Compound, System, Theory, Remark, Result
H-terminated Si(100)-(2×1) (one H per dimer atom), "etch step (*Si)2(*SiH)Si(CH3) + HCl(g) → (*Si)2SiCl(CH3) + *SiH2 (HCl breaking the Si-Si dimer bond), 1.18 nm² surface cell", r²SCAN+rVV10, "its k-points omit Γ, so the gap may be too wide", "highest occupied level of the slab (before the step, relative to vacuum) -5.09 eV; lowest unoccupied level of the slab (before the step, relative to vacuum) -3.41 eV"
a-SiO2 with a surface OH coverage of 4.1 per nm², "full inhibitor layer of ethanol (bound by EtOH + OH* → C2H5O* + H2O), 1.45 nm² slab cell, inhibitor loading 3.4 molecules/nm²", r²SCAN+rVV10, one patch of a glass that a learned potential made; the slab has a lower form; this layer may not form, highest occupied level of the slab (relative to vacuum) -6.82 eV; lowest unoccupied level of the slab (relative to vacuum) -1.16 eV